* CaPbTi2O6 (space group I-42m): MACE-MPA-0 (machine-learned potential) (remark: without LO-TO splitting) top zone-centre optical mode 777 cm-1